[r2SCAN+rVV10] Cr2OTeI2 (Pmm2): density of states within about 0.2 eV of the Fermi level = 0.477 states/eV per atom, spin polarisation near the Fermi level = 85.24 %, largest spin moment on one atom = 3.562 μB
[MS2] Ti2NBr (Pmm2), +1.5% biaxial strain in the (001) plane: density of states within about 0.2 eV of the Fermi level = 0.469 states/eV per atom, mean Fermi velocity = 2.250 10⁵ m/s
[GGA-PBE] Ta2SiS2 (R-3m), -1% biaxial strain in the (0001) plane: density of states within about 0.2 eV of the Fermi level = 0.368 states/eV per atom
[GGA-PBEsol] Ta2WMo2 (C2/m), +1% biaxial strain in the (001) plane: density of states within about 0.2 eV of the Fermi level = 0.494 states/eV per atom, energy relative to the unstrained cell = 3.410 meV/atom, mean in-plane stress, positive in tension = 3.469 GPa
[AM05] TiHfCN (R3m): density of states within about 0.2 eV of the Fermi level = 0.311 states/eV per atom, mean Fermi velocity = 6.457 10⁵ m/s
[GGA-PBE] TiNiSi2 (P4/mmm), -0.75% biaxial strain in the (010) plane: density of states within about 0.2 eV of the Fermi level = 0.473 states/eV per atom, mean Fermi velocity = 4.227 10⁵ m/s
[GGA-PBEsol] Zr2NS (R-3m): density of states within about 0.2 eV of the Fermi level = 0.388 states/eV per atom, mean Fermi velocity = 5.675 10⁵ m/s
[r²SCAN] ordered Ta0.25Nb0.75W (Cmmm): density of states within about 0.2 eV of the Fermi level = 0.675 states/eV per atom